DFT results

We ran DD-r2SCAN on Mg on Hf's site next to Ta on Hf's site in HfO2 in Pca21 (in its lowest form at each charge) (remark: its two charges lie on unlike sites or axes; not checked against measurements) and found that its (-2/-1) double acceptor level above the valence band is 5.40 eV, its pressure dependence of the (-1/-2) level above E_V, d(E_T − E_V)/dP is 21 meV/GPa and its d(E_C − E_T)/dp, -1/-2 level is -10 meV/GPa.